Compound & Case & Functional & Remark & ⁶⁹Ga isotropic hyperfine coupling [MHz] & Ga-69 dipolar hyperfine constant A$_{dip}$ (A∥ = A$_{iso}$ + 2A_dip) [MHz] \\
\hline
wurtzite gallium nitride & Mn–Al defect pair (Mn$_{\mathrm{Ga}}$–Al$_{\mathrm{Ga}}$), charge -1, spin 5/2, about C1 symmetry, nucleus: Ga with 4 N at 1.91 to 1.96 Å, 3.18 Å from the atom with the most spin & hybrid DFT (HSE06) & the isotropic part lacks core polarization & 8.20 & 0.62 \\
beta-gallium oxide & Zn–N defect pair (Zn$_{\mathrm{Ga}}$–N$_{\mathrm{O}}$), charge +2, spin 1, on the Ga site with 4 O at a mean 1.84 Å and the O site with 3 Ga at a mean 1.91 Å, about C1 symmetry, nucleus: Ga with 5 O at 1.89 to 2.04 Å, 2.44 Å from the atom with the most spin & r2SCAN on HSE06 geometries & the ground state is unsure; the isotropic part lacks core polarization; in a test radical the isotropic part was over 25% off the all-electron value & -9.92 & 3.73 \\